Computed values

Formula	Symmetry	Theory	Onset of direct absorption at 1 per μm [eV]	Calculated onset above band gap [eV]	Onset of direct absorption at 10 per μm [eV]	Direct absorption at 589 nm [per μm]	Efficiency of an ideal solar cell 0.5 μm thick by direct absorption [%]
C2H10Cl2N2O	P21/c, #14	r2SCAN+rVV10 shifted to the HSE06 gap	7.08	0.13	7.51	0.00	0.0
BaRhF5	C2/c, #15	r2SCAN shifted to the HSE06 gap	3.36	0.49	3.45	0.00	1.8
KBaAsS4	P21/m, #11	r2SCAN+rVV10 shifted to the HSE06 gap	3.02	0.10	3.95	0.00	4.2
C2H7ClN4O4S	P-1	r2SCAN+rVV10 shifted to the HSE06 gap	4.65	0.18	4.79	0.00	0.0